* gas-phase reaction BCl3 + H2S → BCl2(SH) + HCl: transition-state theory on r2SCAN-D4//PBE0-D3(BJ) (remark: not checked against measurements; the barrier from the reactants' complex may be much higher) log10 of the rate per molecule in s⁻¹ under 100 Pa of the co-reactant (200 °C) -4.7, log10 of the rate per molecule in s⁻¹ under 100 Pa of the co-reactant (300 °C) -3.4, log10 of the rate per molecule in s⁻¹ under 100 Pa of the co-reactant (400 °C) -2.3